Simulation summary

MACE-MPA-0 (machine-learned potential) run on LaSmCuO4 in I4mm finished: elastic constant C44 = 36.08 GPa, Poisson's ratio (Hill) = 0.312, isotropic aggregate VP = 5.388 km s⁻¹, transverse acoustic velocity vT in polycrystalline form = 2.816 km s⁻¹, θD from the mean sound velocity = 389.2 K